ωB97M-V/C-PCM//B3LYP-D4 predicts that the aqueous cleavage of the Si-O bond of Si(OH)2F-OSiH3 (a cluster model of SiO2) by water (helped by acetic acid) (associative attack at 1 molar etchant, with 3 more water molecules included explicitly) (remark: this method missed its lab check) has an activation free energy at 25 °C (largest rise from the reactants or any earlier minimum) of 60.9 kJ mol⁻¹ and a log10 of the Eyring rate constant per bond (s⁻¹) at 25 °C and 1 M etchant of 2.1. r2SCAN-D4/SMD//B3LYP-D4 predicts that the aqueous cleavage of the Sn-O bond of Sn(OH)3-OSn(OH)3 (a cluster model of SnO2) by HF (2 further explicit waters, etchant at 1 mol/L, a path on which the metal first binds the new group) (remark: this method missed its lab check; the metal has fewer neighbors than in many solids, so may react far more easily than its film; the metal may hold too few waters; ωB97M-V's barriers on metals are below measured ones; forms with a further bridge, which can be much lower, were left out) has an activation free energy at 25 °C (largest rise from the reactants or any earlier minimum) of 42.9 kJ mol⁻¹ and a log10 of the Eyring rate constant per bond (s⁻¹) at 25 °C and 1 M etchant of 5.3. ωB97M-V/C-PCM//B3LYP-D4 predicts that the HF-induced splitting of the Si–N bond in a water-solvated silicon nitride cluster (Si(NH2)3-NHSiH3) (associative attack at 1 molar etchant, with 3 more water molecules included explicitly) (remark: this method missed its lab check; probably overstates the barrier, as another protonated group would leave first; ωB97M-V's Si-N barriers are far below those from measured etch rates) has an activation free energy at 25 °C (largest rise from the reactants or any earlier minimum) of 64.2 kJ mol⁻¹ and a log10 of the Eyring rate constant per bond (s⁻¹) at 25 °C and 1 M etchant of 1.5. r2SCAN-D4/SMD//B3LYP-D4 gives the aqueous cleavage of the Ga-N bond of Ga(OH)2(H2O)-NH2 (a cluster model of GaN) by water (3 further explicit waters, in pure water, hydrolysis) (remark: this method missed its lab check; the metal has fewer neighbors than in many solids, so may react far more easily than its film; the metal may hold too few waters; ωB97M-V's barriers on metals are below measured ones) an activation free energy at 25 °C (largest rise from the reactants or any earlier minimum) of 39.7 kJ mol⁻¹ and a per-bond log10 TST rate (rate in s⁻¹) in water alone at T = 25 °C of 5.8. PBE0-D3(BJ)/SMD//B3LYP-D4 predicts that water-induced Mo–O bond scission in aqueous MoO2(OH)-OMoO2OH (a molecular model of MoO3) (3 extra explicit H2O, pure water, hydrolysis reaction) (remark: this method missed its lab check; rough, as its top isn't a saddle; the metal has fewer neighbors than in many solids, so may react far more easily than its film; the metal may hold too few waters; ωB97M-V's barriers on metals are below measured ones; forms with a further bridge, which can be much lower, were left out) has an activation free energy at 25 °C (largest rise from the reactants or any earlier minimum) of 25.6 kJ mol⁻¹ and a per-bond log10 TST rate (rate in s⁻¹) in water alone at T = 25 °C of 8.3. r2SCAN-D4/SMD//B3LYP-D4 gives the aqueous cleavage of the Si-O bond of Si(OH)-O at a bridgehead of the cage Si(OSiH2O)3SiH (a cluster model of SiO2) by HF (associative attack at 1 molar etchant, with 3 more water molecules included explicitly) (remark: this method missed its lab check) an activation free energy at 25 °C (largest rise from the reactants or any earlier minimum) of 54.3 kJ mol⁻¹ and a log10 of the Eyring rate constant per bond (s⁻¹) at 25 °C and 1 M etchant of 3.3. PBE0-D3(BJ)/SMD//B3LYP-D4 predicts that HF2⁻-mediated Si–N bond breaking in the Si(NH2)2F-NHSiH3 cluster model of silicon nitride in water (1 M etchant plus 2 more explicit water molecules, associative channel, second alternative to the lowest channel identified) (remark: this method missed its lab check; ωB97M-V's Si-N barriers are far below those from measured etch rates) has an activation free energy at 25 °C (largest rise from the reactants or any earlier minimum) of 59.0 kJ mol⁻¹. PBE0-D3(BJ)/SMD//B3LYP-D4 gives the aqueous cleavage of the Si-O bond of Si(OSiH3)2(OH)-OH (a cluster model of SiO2) by F⁻ (3 further explicit waters, etchant at 1 mol/L, an alternative to the lowest path found, associative path) (remark: this method missed its lab check) an activation free energy at 25 °C (largest rise from the reactants or any earlier minimum) of 90.0 kJ mol⁻¹. LC-ωPBE-D3(BJ)/SMD//B3LYP-D4 gives the aqueous cleavage of the Si-O bond of Si(OSiH3)2(OH)-OH (a cluster model of SiO2) by HF with H3O⁺ (3 further explicit waters, etchant at 1 mol/L, its parts already together, associative path) (remark: this method missed its lab check) an activation free energy at 25 °C (largest rise from the reactants or any earlier minimum) of 76.3 kJ mol⁻¹ and a log10(k_Eyring/s⁻¹) per bond at 25 °C with 1 mol/L pre-associated etchant of -0.6. ωB97M-V/SMD//B3LYP-D4 gives the aqueous cleavage of the Sb-O bond of Sb(OH)2-OSb(OH)2 (a cluster model of the native oxide of a III-V compound of Sb) by water (in pure water, 3 extra waters treated explicitly, associative pathway other than the most favorable one found) (remark: this method missed its lab check; rough, as a constrained structure stands in for a saddle) an activation free energy at 25 °C (largest rise from the reactants or any earlier minimum) of 86.0 kJ mol⁻¹. ωB97M-V/SMD//B3LYP-D4 predicts that the aqueous cleavage of the Si-C bond of Si(OH)3-CH2SiH3 (a cluster model of SiC or SiCO) by NH2O⁻ (3 further explicit waters, etchant at 1 mol/L, associative path) (remark: this method missed its lab check; B3LYP-D4 and ωB97M-V disagree, so the saddle may be misplaced) has an activation free energy at 25 °C (largest rise from the reactants or any earlier minimum) of 124.8 kJ mol⁻¹, a log10 of the Eyring rate constant per bond (s⁻¹) at 25 °C and 1 M etchant of -9.1 and a log_10 of the second-order transition-state theory rate constant per bond in M⁻¹ s⁻¹ (25 °C, dilute limit) of -4.8. ωB97M-V/SMD//B3LYP-D4 predicts that oxidation by aqueous H2O2 of the Ge–H bond in SiGe modeled as a GeH(SiH3)F–H cluster (stepwise oxidative pathway, 1 M etchant, 3 added explicit waters) (remark: this method missed its lab check; probably too high, as this functional overestimates saddles with a long O-O bond; ωB97M-V's barriers for Ge and SiGe are far above those from measured etch rates) has an activation free energy at 25 °C (largest rise from the reactants or any earlier minimum) of 140.9 kJ mol⁻¹, a log10 of the Eyring rate constant per bond (s⁻¹) at 25 °C and 1 M etchant of -11.9 and a log_10 of the second-order transition-state theory rate constant per bond in M⁻¹ s⁻¹ (25 °C, dilute limit) of -11.9. PBE0-D3(BJ)/SMD//B3LYP-D4 predicts that the reaction in which H2SO4 cleaves the Ti–N bond of Ti(OH)3-NHTi(OH)3, a model fragment of an oxidised titanium nitride surface, in an aqueous medium (3 further explicit waters, etchant at 1 mol/L, its parts already together, a second alternative to the lowest path found, a path on which the metal first binds the new group) (remark: this method missed its lab check; the metal has fewer neighbors than in many solids, so may react far more easily than its film; the metal may hold too few waters; ωB97M-V's barriers on metals are below measured ones; forms with a further bridge, which can be much lower, were left out) has an activation free energy at 25 °C (largest rise from the reactants or any earlier minimum) of 42.9 kJ mol⁻¹. ωB97M-V/C-PCM//B3LYP-D4 predicts that the aqueous cleavage of the Ge-Si bond of Ge(OSiH3)2(SiH3)-SiH3 (a cluster model of SiGe under its native oxide) by HF (associative attack at 1 molar etchant, with 3 more water molecules included explicitly) (remark: this method missed its lab check; ωB97M-V's barriers for Ge and SiGe are far above those from measured etch rates) has an activation free energy at 25 °C (largest rise from the reactants or any earlier minimum) of 171.0 kJ mol⁻¹ and a log10 of the Eyring rate constant per bond (s⁻¹) at 25 °C and 1 M etchant of -17.2. ωB97M-V/C-PCM//B3LYP-D4 predicts that the aqueous-phase scission of the Si-C linkage by HF in the SiF3-CH3 cluster representing a low-κ SiCOH dielectric (no further explicit waters, etchant at 1 mol/L, direct path with no adduct) (remark: this method missed its lab check) has an activation free energy at 25 °C (largest rise from the reactants or any earlier minimum) of 177.4 kJ mol⁻¹ and a log10 of the Eyring rate constant per bond (s⁻¹) at 25 °C and 1 M etchant of -18.3. ωB97M-V/C-PCM//B3LYP-D4 gives F⁻ attack on a GeH2(SiH3)-OH cluster representing SiGe with Ge–O bond rupture in aqueous medium (3 additional explicit water molecules, 1 M etchant, associative pathway, not the lowest path found) (remark: this method missed its lab check; rough, as a constrained structure stands in for a saddle) an activation free energy at 25 °C (largest rise from the reactants or any earlier minimum) of 90.7 kJ mol⁻¹. DLPNO-CCSD(T)/CBS//B3LYP-D4 plus ωB97M-V/SMD solvation predicts that the cleavage of the Si–N bond by aqueous OH⁻ in the Si(NH2)3-NHCH3 cluster model of SiCN (associative attack at 1 molar etchant, with 3 more water molecules included explicitly) (remark: this method missed its lab check; ωB97M-V's Si-N barriers are far below those from measured etch rates) has an activation free energy at 25 °C (largest rise from the reactants or any earlier minimum) of 80.0 kJ mol⁻¹ and a log10 of the Eyring rate constant per bond (s⁻¹) at 25 °C and 1 M etchant of -1.2. ωB97M-V/SMD//B3LYP-D4 predicts that the aqueous cleavage of the Si-N bond of Si(NHSiH3)(NH2)2-NH2 (a cluster model of silicon nitride) by acid hydrolysis with H3O⁺ (3 further explicit waters, etchant at 1 mol/L, an alternative to the lowest path found, associative path) (remark: this method missed its lab check; ωB97M-V's Si-N barriers are far below those from measured etch rates) has an activation free energy at 25 °C (largest rise from the reactants or any earlier minimum) of 33.4 kJ mol⁻¹. LC-ωPBE-D3(BJ)/SMD//B3LYP-D4 gives the Si–F cleavage reaction of Si(OH)3-F with OH⁻ in water (associative attack at 1 molar etchant, with 3 more water molecules included explicitly) (remark: this method missed its lab check) an activation free energy at 25 °C (largest rise from the reactants or any earlier minimum) of 47.7 kJ mol⁻¹ and a log10 of the Eyring rate constant per bond (s⁻¹) at 25 °C and 1 M etchant of 4.4. PBE0-D3(BJ)/SMD//B3LYP-D4 predicts that the aqueous cleavage of the B-N bond of B(OH)2-NHB(NH2)2 (a cluster model of boron nitride) by H3PO4 (3 further explicit waters, etchant at 1 mol/L, associative path) (remark: this method missed its lab check) has an activation free energy at 25 °C (largest rise from the reactants or any earlier minimum) of 39.9 kJ mol⁻¹ and a log10 of the Eyring rate constant per bond (s⁻¹) at 25 °C and 1 M etchant of 5.8. ωB97M-V/SMD//B3LYP-D4 predicts that the aqueous wet-etch step in which water, with help from NH3, breaks the Si-C bond of the low-k OSG model SiF3-CH3 (3 additional explicit water molecules, 1 M etchant, associative pathway, not the lowest path found) (remark: this method missed its lab check) has an activation free energy at 25 °C (largest rise from the reactants or any earlier minimum) of 144.4 kJ mol⁻¹. ωB97M-V/C-PCM//B3LYP-D4 gives the hydrolysis of the Si-H bond of Si(GeH3)3-H (SiGe cluster model) in water (pure water, 3 explicit water molecules added, via the associative pathway) (remark: this method missed its lab check) an activation free energy at 25 °C (largest rise from the reactants or any earlier minimum) of 151.4 kJ mol⁻¹ and a per-bond log10 TST rate (rate in s⁻¹) in water alone at T = 25 °C of -13.7. PBE0-D3(BJ)/SMD//B3LYP-D4 gives ethylenediamine-mediated hydrolysis of the Si–O linkage in the SiO2 model compound Si(OH)2F-OSiH3 under aqueous conditions (associative attack at 1 molar etchant, with 3 more water molecules included explicitly) (remark: this method missed its lab check) an activation free energy at 25 °C (largest rise from the reactants or any earlier minimum) of 48.4 kJ mol⁻¹ and a log10 of the Eyring rate constant per bond (s⁻¹) at 25 °C and 1 M etchant of 4.3. DLPNO-CCSD(T)/CBS//B3LYP-D4 plus ωB97M-V/SMD solvation predicts that the aqueous cleavage of the Ga-N bond of [Ga(OH)3-NH2]⁻ (a cluster model of GaN in an alkali) by F⁻ (3 further explicit waters, etchant at 1 mol/L, an alternative to the lowest path found, a path on which the metal first binds the new group) (remark: this method missed its lab check; continuum solvation is poor at so high a charge; the metal has fewer neighbors than in many solids, so may react far more easily than its film; the metal may hold too few waters; ωB97M-V's barriers on metals are below measured ones) has an activation free energy at 25 °C (largest rise from the reactants or any earlier minimum) of 61.9 kJ mol⁻¹.